{"compound": "low-density amorphous InGaZnO4 (5.24 g/cm³)", "system": "O atom (bonded to 1 In, 1 Ga and 1 Zn; 2.90 Å from the defect) at an O vacancy holding two H (charge +2; as one H on metal and a hydroxyl; the missing O was bonded to 2 In and 2 Zn; nearest metals In at 2.0 Å, In at 2.2 Å, Zn at 2.2 Å, Zn at 2.3 Å and Ga at 3.4 Å)", "method": "DFT-r2SCAN", "remark": "such values missed their lab check; a learned potential made the glass", "¹⁷O quadrupolar coupling constant C_Q [MHz]": 5.59, "electric field gradient asymmetry parameter": 0.32}